Computed values

r2SCAN meta-GGA run on L12 FePd3 in Pm-3m, Ru substituting for Fe, 1 in 8 finished: D(E) averaged from about 0.4 eV below to about 0.4 eV above EF = 0.764 states/eV per atom, spin polarisation in the vicinity of the Fermi level = -50.50 %, maximum site-projected spin moment = 3.498 μB
optB88-vdW run on SrRuCuO5 in C2/c, neutral Ru on the Cu site (Ru_Cu), 32-atom cell finished: D(E) averaged from about 0.4 eV below to about 0.4 eV above EF = 0.677 states/eV per atom
r2SCAN meta-GGA run on InGa4P3NSb in Cm finished: D(E) averaged from about 0.4 eV below to about 0.4 eV above EF = 0.114 states/eV per atom
vdW-DF3-opt1 run on Ni8SnAs2 in P-1 finished: D(E) averaged from about 0.4 eV below to about 0.4 eV above EF = 0.725 states/eV per atom
r2SCAN meta-GGA run on ScCu4ZnAl2 in P4/mmm finished: D(E) averaged from about 0.4 eV below to about 0.4 eV above EF = 0.359 states/eV per atom
HSE06 hybrid DFT run on Ta2Pd in P4/nmm, neutral Ta vacancy (next to 1 Pd and 13 Ta), 24-atom cell finished: D(E) averaged from about 0.4 eV below to about 0.4 eV above EF = 0.608 states/eV per atom
vdW-DF3-opt2 run on TaWIr6 in P-6m2, neutral H in an interstitial position (H_i), 24-atom cell finished: D(E) averaged from about 0.4 eV below to about 0.4 eV above EF = 0.472 states/eV per atom
DFT (PBEsol) run on Ti3NbGe8 in C222, neutral Ti vacancy (V_Ti) (site 2 of 2), 24-atom cell finished: D(E) averaged from about 0.4 eV below to about 0.4 eV above EF = 0.422 states/eV per atom
r2SCAN+rVV10 run on MnGaGe in P4/nmm finished: D(E) averaged from about 0.4 eV below to about 0.4 eV above EF = 0.456 states/eV per atom, spin polarisation in the vicinity of the Fermi level = -21.07 %, maximum site-projected spin moment = 3.365 μB; vs experiment: ordered moment 1.66 μB (Cu2Sb type, for Mn, M(I) site)
optB88-vdW run on Ca4Y3ScTe8 in R-3m finished: D(E) averaged from about 0.4 eV below to about 0.4 eV above EF = 0.506 states/eV per atom
HSE06+D3(BJ) run on HfZrSe3Te in P-3m1 finished: D(E) averaged from about 0.4 eV below to about 0.4 eV above EF = 0.131 states/eV per atom
HSE06 hybrid DFT run on CsNaHgF6 in P312 (remark: doubtful: the run may have ended in a false, metastable or unconverged electronic or spin state) finished: D(E) averaged from about 0.4 eV below to about 0.4 eV above EF = 0.615 states/eV per atom
HSE06 hybrid DFT run on InAlPSb in P3m1, Bi substituting for Sb, 5.56% Bi finished: D(E) averaged from about 0.4 eV below to about 0.4 eV above EF = 0.038 states/eV per atom
r2SCAN+SOC run on NiAs-type CoSb, Bi-for-Sb substitution (Bi_Sb), 1 in 16 finished: D(E) averaged from about 0.4 eV below to about 0.4 eV above EF = 0.679 states/eV per atom
r2SCAN meta-GGA run on Ru2Cu7Al3 in P3m1, Zn substituting for Cu (next to 4 Al and 10 Cu), 3.57% Zn finished: D(E) averaged from about 0.4 eV below to about 0.4 eV above EF = 0.480 states/eV per atom
HSE06 hybrid DFT run on Ru2NiCuAl4 in Cm, Pt-for-Ni substitution (Pt_Ni), 1 in 4 finished: D(E) averaged from about 0.4 eV below to about 0.4 eV above EF = 0.225 states/eV per atom
MS-PBEl run on Zr3ZnIn2 in P4/mmm, Pb substituting for In, 1 in 18 finished: D(E) averaged from about 0.4 eV below to about 0.4 eV above EF = 0.742 states/eV per atom
OFR2 run on ScPd5S in P4/mmm, neutral S interstitial, 28-atom cell finished: D(E) averaged from about 0.4 eV below to about 0.4 eV above EF = 0.436 states/eV per atom
HSE06 hybrid DFT run on Sr5Bi3 in P63/mcm, Ge-for-Bi substitution (Ge_Bi), 1 in 12 finished: D(E) averaged from about 0.4 eV below to about 0.4 eV above EF = 0.226 states/eV per atom
SOGGA run on CaAu6Zn6 in C2/m, Ga-for-Zn substitution (Ga_Zn) (site 2 of 2), 1 in 12 finished: D(E) averaged from about 0.4 eV below to about 0.4 eV above EF = 0.289 states/eV per atom
DFT (PBEsol) run on MgScIr4Ga2 in P4/mmm, neutral Mg vacancy (V_Mg), 32-atom cell finished: D(E) averaged from about 0.4 eV below to about 0.4 eV above EF = 0.340 states/eV per atom
DFT (PBEsol) run on ZrRhZnIn in F-43m, neutral Zn on the In site (Zn_In), 32-atom cell finished: D(E) averaged from about 0.4 eV below to about 0.4 eV above EF = 0.470 states/eV per atom
DFT (PBEsol) run on ThCr2Si2-type BaRu2As2 in I4/mmm, Zn-for-As substitution (Zn_As), 25% Zn finished: D(E) averaged from about 0.4 eV below to about 0.4 eV above EF = 0.540 states/eV per atom
HISS run on AuCuNi3Sn2 in P1, neutral Sn on the Au site (Sn_Au), 35-atom cell finished: D(E) averaged from about 0.4 eV below to about 0.4 eV above EF = 0.384 states/eV per atom
r2SCAN+rVV10 run on NbTi2Te6 in C2/m finished: D(E) averaged from about 0.4 eV below to about 0.4 eV above EF = 0.546 states/eV per atom
HSE06 hybrid DFT run on Zr6C3O2 in C2/m, neutral Zr vacancy (V_Zr) (site 2 of 2), 33-atom cell finished: D(E) averaged from about 0.4 eV below to about 0.4 eV above EF = 0.229 states/eV per atom
DFT (PBEsol) run on Y4Rh3Au in P4/mmm, neutral Au vacancy (V_Au), 32-atom cell finished: D(E) averaged from about 0.4 eV below to about 0.4 eV above EF = 0.585 states/eV per atom
HSE06 hybrid DFT run on In5AlN2As4 in P3m1, Si-for-As substitution (Si_As) (site 1 of 4), 1 in 12 finished: D(E) averaged from about 0.4 eV below to about 0.4 eV above EF = 0.096 states/eV per atom
N12 run on Ca3InO in Pm-3m, Hf-for-Ca substitution (Hf_Ca), 1 in 21 finished: D(E) averaged from about 0.4 eV below to about 0.4 eV above EF = 0.474 states/eV per atom
r2SCAN+rVV10 run on Cr in Im-3m finished: D(E) averaged from about 0.4 eV below to about 0.4 eV above EF = 0.689 states/eV per atom
DFT (PBEsol) run on A15 Nb3In, Hf-for-In substitution (Hf_In), 1 in 8 finished: D(E) averaged from about 0.4 eV below to about 0.4 eV above EF = 1.183 states/eV per atom
r2SCAN meta-GGA run on GeSi2C2Sn in Pmm2, B-for-C substitution (B_C) (next to 4 Si), 1 in 8 finished: D(E) averaged from about 0.4 eV below to about 0.4 eV above EF = 0.140 states/eV per atom